DFT results

With r²SCAN + transition-state theory, we obtain for V_O in a-Ga-Zn-O (Ga:Zn = 2:1) (model 8 (168 atoms/cell)) (remark: a learned potential made the glass; not checked against measurements; corrected for the glass's own relaxation) an activation energy of diffusion for the defect in the +2 charge state, 100–400 °C of 1.42 eV and a log10 of the frequency factor D0 for diffusion in cm²/s, charge +2, 100–400 °C of -2.3. Calculations on V_O in a-In-Zn-O (In:Zn = 5:1) (model 1 (174 atoms/cell)) with r²SCAN + transition-state theory (remark: a learned potential made the glass; not checked against measurements) yield an activation energy of diffusion for the defect in the +2 charge state, 100–400 °C of 1.24 eV and a log10 of the frequency factor D0 for diffusion in cm²/s, charge +2, 100–400 °C of -2.3.